* Ti2CN (No. 141), tungsten atom occupying a titanium lattice site (W(Ti)), alloy with ordered site occupancies: RPBE on r²SCAN geometries (remark: not checked against measurements) E_sol(W), μ_W = E_bulk(W), μ_Ti = E_bulk(Ti) 2.29 eV